r²SCAN+SOC predicts that Ti3MoZn2 (space group Cmmm) has a ΔH_f of -0.23 eV atom⁻¹. DFT (r2SCAN) predicts that Al2As3Ga4Sb3 (space group P3m1) has a G_Hill of 37.51 GPa, a VRH Young's modulus of 93.51 GPa, a single-crystal elastic constant C11 of 115.8 GPa, a single-crystal elastic constant C12 of 37.71 GPa, a single-crystal elastic constant C13 of 29.06 GPa and a single-crystal elastic constant C33 of 130.2 GPa.